DFT results

compound & symmetry & system & theory & remark & result \\
\hline
Re2Ag & Fmmm & - & LAK & - & density of states within about 0.2 eV of the Fermi energy 0.551 states/eV per atom; average electron speed at the Fermi level 7.118 10⁵ m/s \\
CoPd$_{3}$Ni$_{2}$ intermetallic & Amm2, orthorhombic & - & PBEsol & - & density of states within about 0.2 eV of the Fermi energy 1.482 states/eV per atom; spin polarisation of the electronic states near the Fermi level -78.38 %; highest spin moment of any atom 1.993 μB \\
cesium copper sulfide (CsCu$_{4}$S$_{3}$) & P4/mmm, tetragonal & on the lattice of RbCu4S3 & PBEsol & - & density of states within about 0.2 eV of the Fermi energy 0.464 states/eV per atom \\
HgBiO2 & P21/m & - & r²SCAN & - & density of states within about 0.2 eV of the Fermi energy 0.091 states/eV per atom \\
Fe5Co4Pt & P4/mmm & - & PBEsol & doubtful & density of states within about 0.2 eV of the Fermi energy 0.755 states/eV per atom \\
CMoNNb & P3m1, trigonal & - & r²SCAN & - & density of states within about 0.2 eV of the Fermi energy 0.294 states/eV per atom \\
AgAlOSe & Pmm2, orthorhombic & at 1.5 GPa & PBE+D3(BJ) & doubtful & density of states within about 0.2 eV of the Fermi energy 0.282 states/eV per atom \\
GeNb3C3Sn & P3m1 & - & rVV10 & - & density of states within about 0.2 eV of the Fermi energy 0.493 states/eV per atom \\
ZrTiSiGe & Pm & at 12 GPa & LDA & - & density of states within about 0.2 eV of the Fermi energy 0.251 states/eV per atom \\
CoAl4 & Ccce & on the lattice of PdAl4 & r²SCAN & - & density of states within about 0.2 eV of the Fermi energy 0.612 states/eV per atom \\
HfMoN2 & P-3m1 & - & r2SCAN+rVV10 & doubtful & density of states within about 0.2 eV of the Fermi energy 0.266 states/eV per atom \\
Li$_{2}$LaCd intermetallic & Fm$\bar{3}$m, cubic & on the lattice of Li2LaIn & r²SCAN & - & density of states within about 0.2 eV of the Fermi energy 1.034 states/eV per atom; average electron speed at the Fermi level 2.966 10⁵ m/s \\